Calculated properties

Calculations on Cu2ZnTiS4 [I-4] with r²SCANh yield a calculated energy band gap of 1.57 eV.